Computed values

With r2SCAN meta-GGA, we obtain for the (110) face of LiAlSe2 in I-42d (6.2 Å film) an ionization potential of 6.16 eV.
Calculations on Y$_{2}$Cr$_{2}$CSi$_{2}$(100) in C2/m, no. 12 (8.5 Å film) with r2SCAN meta-GGA yield a total magnetic moment per atom of 0.74 μB per atom.
Calculations on a neutral Ga-on-Al antisite in Ga3AlN4 in Pmm2 (32-atom cell, from the pure elements) with r2SCAN meta-GGA yield a formation energy of 1.93 eV.
With HSE06 hybrid DFT, we obtain for the (11-20) surface of wurtzite CdO in P63mc (14.5 Å film) an ionization potential of 6.41 eV.
With HSE06 hybrid DFT, we obtain for TiGe$_{3}$O$_{8}$ in P2/m, no. 10 a computed maximum bandgap in the neighbourhood of the Fermi energy of 3.177 eV and a computed highest occupied to lowest unoccupied eigenvalue gap of 3.177 eV.
With WC, we obtain for a film, in (001) orientation, of Hf$_{2}$Ta$_{3}$ (about 9 Å thick ({433} on the underlying cubic axes), with Zr for the outermost Hf) a N(E) within ~0.2 eV of E$_{F}$ of 1.192 states/eV per atom.
Calculations on BaAu$_{2}$(110) in I4$_{1}$/amd, no. 141 (9.4 Å film) with HSE06 hybrid DFT yield a computed E$_{g}$ of 0.00 eV.
Calculations on a 2D sheet of In$_{5}$Ga$_{3}$Te$_{4}$Se$_{4}$ in Cm, no. 8 (1 layer) with r2SCAN+D3(BJ)-ATM yield a m$_{h}$* (harmonic average over directions) of 0.800 m₀.
With HSE06 hybrid DFT, we obtain for HfPo in Fm-3m, no. 225 a computed E$_{g}$ of 0.00 eV.
Calculations on the (11-20) surface of CdCN2 in R-3m (12.3 Å film) with DFT (PBEsol) yield a surface energy per unit area of 0.48 J/m².
With HSE06 hybrid DFT, we obtain for In$_{4}$GaAs$_{5}$ in I-4, no. 82 (remark: doubtful: it includes the strain energy of another functional's geometry) a ΔE$_{f}$ of -0.38 eV per atom.
With DFT-LDA, we obtain for a neutral $\mathrm{Va_{Y}}$ center (7-fold site) in Y$_{2}$MnS$_{4}$ in Cmc2$_{1}$, no. 36 (28-atom cell, from the pure elements) (remark: not the ground state; doubtful: it includes the strain energy of another functional's geometry) a formation energy of 6.47 eV.